DFT results

According to GGA-PBEsol, a neutral Si-on-Ge antisite (site 1 of 8) in Sn7SiGe8 (space group P1) (32-atom cell, from the pure elements) has a defect formation energy of 0.21 eV.